Calculated properties

a-SiO2 (4.1 Si-CH3/nm²), surface C atom (bonded to 3 H, and to C of the adsorbate; 1.2 Å below the adsorbate-free surface's top heavy atom) beside reacted tBuCOOH (turned into C6H13O2 (with CH3 from the slab, on Si)), coverage 0.69 per nm² / r2SCAN+rVV10 (remark: one small patch, and a learned potential made the glass; other products may be lower) / d(C–H): 1.09 angstrom / d(C_surf–C_ads): 1.51 angstrom